Q: What does r2SCAN give for rhombohedral perovskite AlBiO3?
A: The electron Fröhlich coupling constant α is 1.55, the large electron polaron binding energy is 97.3 meV, the Fröhlich polaron mass for electrons is 0.513 m₀, the average energy of the polar LO modes is 62 meV, the high-frequency dielectric constant ε_∞ used in the polaron model is 5.43 and the static dielectric constant used in the polaron calculation is 47.6.

Q: What does r2SCAN give for SrGa2O4 (Pnma)?
A: The electron Fröhlich coupling constant α is 1.38, the large electron polaron binding energy is 101.5 meV, the Fröhlich polaron mass for electrons is 0.390 m₀, the average energy of the polar LO modes is 72 meV, the high-frequency dielectric constant ε_∞ used in the polaron model is 4.05 and the static dielectric constant used in the polaron calculation is 15.2.

Task: estimate the r2SCAN result for Ti2O3F2 (Immm, no. 71).
Answer: electron Fröhlich coupling constant α 3.26, large electron polaron binding energy 299.9 meV, Fröhlich polaron mass for electrons 3.452 m₀, Fröhlich coupling constant for holes 4.74, large-polaron binding energy E_p (holes) 447.3 meV and average energy of the polar LO modes 89 meV

Q: What does r2SCAN give for corundum-type indium oxide?
A: The electron Fröhlich coupling constant α is 0.88, the large electron polaron binding energy is 60.1 meV, the Fröhlich polaron mass for electrons is 0.224 m₀, the average energy of the polar LO modes is 68 meV, the high-frequency dielectric constant ε_∞ used in the polaron model is 4.47 and the static dielectric constant used in the polaron calculation is 12.1.

Task: estimate the r2SCAN result for In2Na9KO8 (Pnma, no. 62).
Answer: electron Fröhlich coupling constant α 2.17, large electron polaron binding energy 108.2 meV, Fröhlich polaron mass for electrons 0.572 m₀, Fröhlich coupling constant for holes 11.83, average energy of the polar LO modes 48 meV and high-frequency dielectric constant ε_∞ used in the polaron model 3.01